DFT results

Au2Pd2AgNi in P3m1, fixed NiAgPd2In2 cell
functional: PBEsol+SOC
magnetization M: 0.07 μ_B/atom

CuLiNaF6 in P-31c
functional: PBEsol+U
spin polarization near the Fermi level: 49.07 %
largest single-site spin moment (m_max): 0.702 Bohr magnetons

Zn2GaFe3 in P4/mmm
functional: PBEsol+SOC
remark: doubtful
magnetization M: 0.98 μ_B/atom

Sc3GaAl2N6 in Cm, -0.8% uniaxial strain along [001]
functional: HSE
calculated minimum direct band gap: 3.875 eV